orthorhombic Al$_{6}$As$_{3}$PSb$_{2}$ (Pmm2, No. 25); HSE06@PBE; calculated minimum vertical band gap 1.469 eV
monoclinic GeSe$_{2}$Sn (Cm, No. 8); PW91; calculated minimum vertical band gap 0.271 eV